Calculated properties

crystal  symmetry  system  method  remark  strain-induced change in total energy [meV atom⁻¹]
MgZnSi2N4  Pc  sheared by +5.4% between the [010] and [001] axes  PW91  doubtful: it includes the strain energy of another functional's geometry  10.82